DFT-HSE06 gives a carbon–tin defect pair (C$_{Ga}$–Sn$_{Ga}$) in wurtzite gallium(III) nitride (P6$_{3}$mc) a metastable (+1/+2) double donor level above the valence band of 2.32 eV, a metastable (+1/+2) double donor level below the conduction band of 0.88 eV, a metastable (0/+1) donor level above the valence band of 2.02 eV and a metastable (0/+1) donor level below the conduction band of 1.18 eV.